Calculated properties

Formula, Symmetry, Method, Result
TlMnGe2Br8, P-1, r2SCAN+U+rVV10, average QTAIM charge of Tl 0.75 e; average QTAIM charge of Mn 1.41 e; average QTAIM charge of Ge 1.00 e; average QTAIM charge of Br -0.52 e
CrSn(PO4)2, P2_1/m, r2SCAN+U, average QTAIM charge of Cr 1.58 e; average QTAIM charge of Sn 2.69 e; average QTAIM charge of P 3.88 e; average QTAIM charge of O -1.50 e
FePdAs, P2_1/m, DFT (r2SCAN), average QTAIM charge of Fe 0.49 e; average QTAIM charge of Pd -0.12 e; average QTAIM charge of As -0.37 e
RbK2TiBr6, P1, r2SCAN+U+rVV10, average QTAIM charge of Rb 0.84 e; average QTAIM charge of K 0.86 e; average QTAIM charge of Ti 1.83 e; average QTAIM charge of Br -0.73 e
NiCoTeO6, P4_2nm, r2SCAN+U, average QTAIM charge of Ni 1.46 e; average QTAIM charge of Co 1.71 e; average QTAIM charge of Te 3.40 e; average QTAIM charge of O -1.09 e
Ca2Ir2Zn3Sn, Cm, DFT (r2SCAN), average QTAIM charge of Ca 1.39 e; average QTAIM charge of Ir -1.53 e; average QTAIM charge of Zn 0.06 e; average QTAIM charge of Sn 0.11 e
MgHf5, P-62m, DFT (r2SCAN), average QTAIM charge of Mg 1.48 e; average QTAIM charge of Hf -0.30 e
BaTaVO6, P3, DFT (r2SCAN), average QTAIM charge of Ba 1.71 e; average QTAIM charge of Ta 2.94 e; average QTAIM charge of V 2.35 e; average QTAIM charge of O -1.17 e
Ag2As2O7, C2/c, DFT (r2SCAN), average QTAIM charge of Ag 1.12 e; average QTAIM charge of As 2.81 e; average QTAIM charge of O -1.12 e
Cs2PdH4, P4_2/mnm, r2SCAN+rVV10, average QTAIM charge of Cs 0.80 e; average QTAIM charge of Pd -0.08 e; average QTAIM charge of H -0.38 e
Gd5Pd2O12, C2/m, DFT (r2SCAN), average QTAIM charge of Gd 2.18 e; average QTAIM charge of Pd 1.55 e; average QTAIM charge of O -1.16 e
C18H10F2N2O4, P-1, r2SCAN+rVV10, average QTAIM charge of C 0.37 e; average QTAIM charge of H 0.20 e; average QTAIM charge of O -1.18 e; average QTAIM charge of N -1.30 e; average QTAIM charge of F -0.68 e